Computed values

Compound	Theory	Remark	Result
the Ru-rich antiphase boundary on (1 1 1) with displacement vector 1/2[1 -1 1] in CsCl-type RuAl	DFT-r2SCAN	-	excess volume per area (against the perfect crystal with as many atoms) 0.16 Å; shortest Al–Al interatomic distance 2.82 Å; closest Al-Ru approach 2.53 Å; shortest Ru–Ru interatomic distance 2.61 Å
intrinsic stacking fault on (1 1 1) with displacement vector 1/6[1 1 -2] in fcc Ir	DFT-r2SCAN	-	V$_{xs}$/A 0.01 Å; shortest Ir–Ir interatomic distance 2.71 Å
asymmetric 48.6° grain boundary (2 -5 0)/(-14 -1 8) (Σ87) in CsCl-type NiAl	DFT-r2SCAN	-	V$_{xs}$/A 0.38 Å; shortest Al–Al interatomic distance 2.49 Å; closest Al-Ni approach 2.24 Å; shortest Ni–Ni interatomic distance 2.34 Å
the asymmetric 43.2° grain boundary (5 -8 4)/(-10 -2 1) (Σ35) in L12 Al3Sc	DFT-r2SCAN	-	V$_{xs}$/A 0.53 Å; shortest Al–Al interatomic distance 2.50 Å; closest Al-Sc approach 2.66 Å; shortest Sc–Sc interatomic distance 3.19 Å
47° ($\bar{1}$ 0 1)/(0 0 $\bar{1}$) asymmetric grain boundary in MnP-type NiSi	DFT-r2SCAN	may depend on the cell's size	V$_{xs}$/A 0.10 Å; shortest Si–Si interatomic distance 2.31 Å; closest Si-Ni approach 2.20 Å; shortest Ni–Ni interatomic distance 2.49 Å
I1 stacking fault on (0 0 0 1) with displacement vector 1/6[2 0 -2 3] in hcp Ru	DFT-r2SCAN	-	V$_{xs}$/A 0.04 Å; shortest Ru–Ru interatomic distance 2.62 Å
the asymmetric 43.2° grain boundary (5 -8 4)/(-10 -2 1) (Σ35) in fcc Al	DFT-r2SCAN	a lower structure may exist	V$_{xs}$/A 0.41 Å; shortest Al–Al interatomic distance 2.58 Å
41° (1 $\bar{1}$ 3)/($\bar{2}$ $\bar{3}$ 4) asymmetric grain boundary in MnP-type RhSi	DFT-r2SCAN	-	V$_{xs}$/A 0.23 Å; shortest Si–Si interatomic distance 2.48 Å; closest Si-Rh approach 2.28 Å; shortest Rh–Rh interatomic distance 2.68 Å
asymmetric 54.0° grain boundary (-2 -11 8)/(-4 -1 2) (Σ63) in fcc Cu	DFT-r2SCAN	-	V$_{xs}$/A 0.23 Å; shortest Cu–Cu interatomic distance 2.27 Å
asymmetric 40.5° grain boundary (5 -14 3)/(-5 -13 6) (Σ23) in bcc W	DFT-r2SCAN	-	V$_{xs}$/A 0.32 Å; shortest W–W interatomic distance 2.51 Å
asymmetric 61.9° grain boundary (1 -5 5)/(-7 -1 1) (Σ17) in CsCl-type IrAl	DFT-r2SCAN	-	V$_{xs}$/A 0.56 Å; shortest Al–Al interatomic distance 2.66 Å; closest Al-Ir approach 2.42 Å; shortest Ir–Ir interatomic distance 2.54 Å
the Al-rich antiphase boundary on (1 1 1) with displacement vector 1/2[1 0 0] in fluorite AuAl2	DFT-r2SCAN	-	excess volume per area (against the perfect crystal with as many atoms) 0.43 Å; shortest Al–Al interatomic distance 2.90 Å; closest Al-Au approach 2.53 Å; shortest Au–Au interatomic distance 4.24 Å